Simulation summary

1. rock salt cadmium monoxide, +2.4% equibiaxial strain in (001), other strain components zero: HISS (remark: doubtful) computed smallest direct gap 3.035 eV; vs observed: CdO (Fm-3m): smallest direct gap 2.29 eV (polycrystal, optical, degenerate n-type, annealed at 1000 C, Burstein-shifted, photocurrent spectroscopy)
2. MgZnS2 (space group P3m1), at 2 GPa: PBEsol computed smallest direct gap 2.501 eV
3. CaOsRuO6 (space group P312): evGW0@r2SCAN computed smallest direct gap 0.558 eV
4. Pb2SnSSe2 (space group P-3m1): HSE06 computed smallest direct gap 0.424 eV
5. ScPO4 (scandium(III) phosphate) (space group P21/c), fixed ScSbO4 cell: PBEsol computed smallest direct gap 2.384 eV
6. Pb2Sn2HgS5 (space group Cm), +0.75% biaxial strain in the (010) plane: HSE06 computed smallest direct gap 1.059 eV, E(ε) − E(0) 0.800 meV atom⁻¹, half-trace of the in-plane stress tensor (compression negative) 0.655 GPa
7. Be2Ge2P3Sb (space group C2): r2SCAN+rVV10+SOC computed smallest direct gap 0.957 eV
8. AuNCO (space group P21/m), fixed AgNCO cell: DSH computed smallest direct gap 5.216 eV